Simulation summary

HSE06 predicts that Zn₂TeSe in R3m, rhombohedral has a formation energy of -0.7 eV per atom.
Boltzmann equation in the hybrid HSE06+D3 gives Y₂Te₅ in Cmcm, orthorhombic (remark: without scattering by electrons; metallic, and in good metals electrons carry most of the heat; the lattice part leaves out scattering by electrons, so may be too high) a ratio of the best direction's lattice thermal conductivity to the worst's at 300 K by the Boltzmann equation in HSE06 of 4.33, a lattice thermal conductivity in its worst direction at 300 K by the Boltzmann equation in HSE06 of 1.30 W/(m K) and a mean lattice thermal conductivity in HSE06 at 300 K of 4.15 W/(m K).
r²SCAN predicts that the (101) surface of zinc carbodiimide (ZnCN₂) in P4₂/mmc, tetragonal has an ionization energy of 5.8 eV.
r²SCAN predicts that K₄CdP₂ in R-3m, rhombohedral has a bulk modulus of 18 GPa.
Boltzmann equation in r²SCAN gives MgTeO₄ in P2/c, monoclinic a share of the lattice thermal conductivity that is tunnelling between modes at 300 K by the Boltzmann equation in r2SCAN of 2.00 %, a ratio of the best direction's lattice thermal conductivity to the worst's at 300 K by the Boltzmann equation in r2SCAN of 1.65, a lattice thermal conductivity in its worst direction at 300 K by the Boltzmann equation in r2SCAN of 10.31 W/(m K), a mean width of the phonons, as a share of their frequency, at 300 K by the Boltzmann equation in r2SCAN of 1.00 % and a mean lattice thermal conductivity in r2SCAN at 300 K of 12.6 W/(m K).
r²SCAN, harmonic predicts that NpCuPO in P4/nmm, tetragonal has a top of the phonon spectrum by r2SCAN of 508 cm⁻¹, a lowest phonon among the waves that double the cell (negative if imaginary) by r2SCAN of 44 cm⁻¹, a ratio of the lowest phonon gap's upper edge to its lower (1 if there is no gap) by r2SCAN of 1.24 and a harmonic heat capacity per volume at 298 K by r2SCAN of 2.472 MJ/(m³·K).
r²SCAN gives LuMn₆Sn₄Ge₂ in P6/mmm, hexagonal a largest atomic moment of 3.46 μB, a magnetisation of 0.00 T, a size of the spin polarisation at Fermi level of 0.00 % and a lead of parallel spins over the best other order of -18 meV per magnetic atom.
r²SCAN+rVV10 predicts that a (100)-oriented rocksalt strontium monotelluride surface has a surface energy of 0.4 J/m².
isotropic Eliashberg theory in r²SCAN gives Cu₂TeBr in I-42d, tetragonal a superconducting temperature by isotropic Eliashberg theory of 3.5 K.
r²SCAN+rVV10 predicts that orthorhombic bismuth metasilicate in Cmc2₁, orthorhombic has a volume of 14 Å³ per atom.
r²SCAN+rVV10 gives La₂CdIn₅ in P4/mmm, tetragonal a formation energy of -0.6 eV per atom.
r²SCAN gives (CH₈N₅)(C₄N₅) in P2₁, monoclinic a formation energy of 0.1 eV per atom.